formula	symmetry	system	method	atomic volume [A^3/atom]
ordered Sn0.375Ge0.375Si0.25	No. 156	-	r2SCAN	26.5
Ag1 In1 Te4 Zn2	No. 121	-	r²SCAN+D4	30.8
Cl4 O1 Os1 Tl1	No. 12	under biaxial strain of +1% in the (100) plane	r²SCAN+rVV10	21.7
Ga2 Ge2 Sr1	No. 164	-	HSE12	23.3